According to r2SCAN meta-GGA, KRbIn2As2O in Cm has an electron effective mass m* of 0.17 m_e.
According to DFT (PBEsol), Nb2WAl in Fm-3m has a density of states within about 0.2 eV of the Fermi energy of 1.082 states/eV per atom, a mean magnitude of the group velocity on the Fermi surface of 2.827 10⁵ m/s, a free-carrier plasma energy averaged over all directions of 4.592 eV and a direction-averaged resistivity scaling figure of merit (ρ0λ) of 8.251 10⁻¹⁶ Ω m².
According to sX-LDA, Cd2Zn2SeTe3 in P3m1 has a calculated energy band gap of 0.82 eV.
According to DFT (PBEsol), InGa3P3Sb in Pm has a cell volume per atom of 23.4 Å^3/atom.
According to r2SCAN meta-GGA, MgCdZn2S4 in P-42m (biaxially strained by -1% in the (001) plane) (remark: without LO-TO splitting) has a top zone-centre optical mode of 363 cm⁻¹.
According to r2SCANh, TiClI3 in P63mc has a calculated direct gap Eg,dir of 2.857 eV.
At the DFT (PBEsol) level, Sc2Ni2Te in P-6m2 shows a bulk modulus B0 of 94 GPa.
According to r2SCAN meta-GGA, Pb2Ge2S3Se in R-3m has a ρ_calc of 6.429 g/cm3, an average distance from each atom to its closest neighbor of 2.842 Å, a lattice parameter a of 4.050 Å, a unit cell dimension c of 40.09 Å and a mean distance d_avg of the 6 nearest atoms from the Ge site of 2.796 Å.
According to GW (G₀W₀@r2SCAN), orthorhombic perovskite strontium zirconium trioxide in Pnma (biaxially strained by +1% in the (001) plane) has a calculated direct gap Eg,dir of 5.469 eV.
At the r2SCAN meta-GGA level, MgMoNi2C in P4/mmm (on the lattice of MgFeNi2C) shows a magnetization M of 0.28 μ_B/atom.
At the MS1 level, GaInNAs in Pmn21 (biaxially strained by -2% in the (001) plane) shows a cell volume per atom of 18.6 Å^3/atom.
At the r2SCAN meta-GGA level, MgZn2Ir in Fm-3m shows a cell volume per atom of 14.4 Å^3/atom.